{"compound": "H|Ge3|H at +1% strain with 6×10¹² holes per cm²", "method": "LDA (rigid bands)", "electric-field-induced band gap shift [meV]": -13, "applied gate bias [V]": -0.585, "SiO₂-equivalent thickness of the total gate capacitance [nm]": 1.79}